TASK on r2SCAN geometries predicts that InGaZnO4 (R3m) with Ti on 6.25% of the Zn sites (7.7×10²⁰ cm⁻³) (crystal with Ga and Zn in separate layers, periodic array of neutral dopants, at the undoped r2SCAN lattice, no spin-orbit coupling) (remark: not checked against measurements) has a mean energy of the fourth-lowest Ti d level in the conduction band (above the valence band edge) of 5.97 eV, a bottom of the fourth-lowest Ti d level in the conduction band (above the valence band edge) of 5.82 eV, a top of the fourth-lowest Ti d level in the conduction band (above the valence band edge) of 6.18 eV, a filling of the fourth-lowest Ti d level in the conduction band of 0.0 % and a share on Ti of the fourth-lowest Ti d level in the conduction band of 40 %.